{"formula": "CdHg₃SeSTe₂", "sg": "Cm, #8", "xc": "r2SCAN0", "remark": "doubtful: it includes the strain energy of another functional's geometry", "mixing energy relative to CdHg₃Se₂Te₂ and CdHg₃S₂Te₂ in the Cmm2 structure [meV atom⁻¹]": -6.765}